Simulation summary

r2SCAN run on L21 AlRu2Nb, lithium substitutional on niobium (Li_{Nb}), 1 in 8 finished: density of states within about 0.4 eV of the Fermi level = 0.410 states/eV per atom
PBEsol+DMFT run on monoclinic GaFe5(100) (No. 12), 3.4 Å film finished: largest lasting moment of a d shell in the paramagnet = 2.709 μB, largest instantaneous moment of a d shell = 2.864 μB